{"formula": "AuCu2Sn", "sg": "P3m1", "xc": "PET-OMat-S (machine-learned potential)", "remark": "without LO-TO splitting", "ω_max(Γ) [cm⁻¹]": 211}
{"formula": "NaCa2TaO5", "sg": "Immm", "xc": "CAM-B3LYP", "remark": "without LO-TO splitting", "ω_max(Γ) [cm⁻¹]": 777}